Calculated properties

rutile stannic oxide (P42/mnm), Zn_Sn, charge +2, spin 2, about C2v symmetry, nucleus: Sn with 6 O at 2.06 to 2.10 Å, 4.24 Å from the atom with the most spin, mean of 4 alike | DFT-HSE06 (remark: a lower, rearranged state exists; the isotropic part lacks core polarization) | smallest-magnitude principal value of the ¹¹⁹Sn hyperfine tensor 5.22 MHz | intermediate-magnitude principal value of the ¹¹⁹Sn hyperfine tensor 6.11 MHz | largest-magnitude principal value of the ¹¹⁹Sn hyperfine tensor 6.15 MHz
monoclinic HfO2 (P21/c), Sn on Hf's site next to interstitial O, charge -1, spin 1/2, about C1 symmetry, nucleus: Sn with 7 O at 2.03 to 2.29 Å, part of the defect, 3.62 Å from the atom with the most spin | DFT-HSE06 (remark: this charge is never the stable one; the isotropic part lacks core polarization) | smallest-magnitude principal value of the ¹¹⁹Sn hyperfine tensor 0.64 MHz | intermediate-magnitude principal value of the ¹¹⁹Sn hyperfine tensor 2.12 MHz | largest-magnitude principal value of the ¹¹⁹Sn hyperfine tensor 2.20 MHz
Ge (germanium), H_i-Sn_Ge associate, at the measured lattice, charge 0, spin 1/2, about C3v symmetry, nucleus: Sn with 4 Ge at 2.60 to 2.84 Å, part of the defect and with the most spin | DFT-HSE06 (remark: this charge is never the stable one; sensitive to the k-mesh; rough, as it's sensitive to the k-mesh; the isotropic part lacks core polarization) | smallest-magnitude principal value of the ¹¹⁹Sn hyperfine tensor -1868 MHz | intermediate-magnitude principal value of the ¹¹⁹Sn hyperfine tensor -1868 MHz | largest-magnitude principal value of the ¹¹⁹Sn hyperfine tensor -2625 MHz